Calculated properties

Compound & Functional & Remark & Thermochemical reaction threshold ΔE(0 K) [eV] \\
\hline
gas-phase dissociative ionization e⁻ + Mg(NH2)(NEt2) → Mg(NEt2) + NH2⁺ + 2 e⁻ & B2GP-PLYP-D3(BJ)//ωB97X-D3(BJ) & not checked against measurements & 14.68 \\
the gas-phase dissociative electron attachment e⁻ + BCl3(NHMe2) → BCl3⁻ + HNMe2 & CCSD(T)//ωB97X-D3(BJ) & not checked against measurements & 0.93 \\